Compound	Space group	Case	Functional	Remark	Result
bare Ru(0001)	-	Cr atom (bonded to 6 C, and to 3 Ru of the surface) of intact adsorbed Cr(CO)6, coverage 0.99 per nm²	PBEsol ΔSCF on r²SCAN+rVV10 geometries	not checked against measurements; at best metastable, as a reacted form is lower; less sure for a transition metal in a compound	shift in Cr 2p3/2 core ionisation energy (binding energy plus adsorbate-free surface work function) relative to chromium attached to 6 C in Cr(CO)6 gas -2.19 eV
W2C	P-31m, #162	Mn dopant on a C site, the lowest of the inequivalent sites	optB86b-vdW on r²SCAN geometries	not checked against measurements	solution energy of Mn relative to bulk Mn and diamond 3.46 eV
bare (110)-oriented tantalum surface	-	surface Ta atom (bonded to H and 10 Ta, and to Si of the adsorbate; level with the adsorbate-free surface's top heavy atom) beside reacted SiH2I2 (split into SiH (on Ta), H (on Ta) and 2 × I (on Ta)), coverage 0.81 per nm²	r²SCAN on r²SCAN+rVV10 geometries	other products may be lower	ground-state partial charge on Ta from Bader analysis 0.22 e; Bader charge of Ta with the core hole (hole charge included) -0.55 e
free-standing rock-salt (Fm-3m) MgO(100) slab with 7 cation layers	-	3×3 cell, bare, doped with 1 Be for Mg per 79 Å² cell, dopants in the second cation layer	one-shot HSE06 on r²SCAN+rVV10 orbitals and geometries	not checked against measurements	solution energy (taking up wurtzite BeO and giving off rock-salt MgO) 1.683 eV per Be